{"formula": "Sn5GeS2Se2Te2", "sg": "Cm", "xc": "optB88-vdW", "remark": "doubtful: the cell and its end members may not have kept one structure", "mixing enthalpy with respect to Cm Ge3SSeTe and Cm Sn3SSeTe [meV atom⁻¹]": 11.76}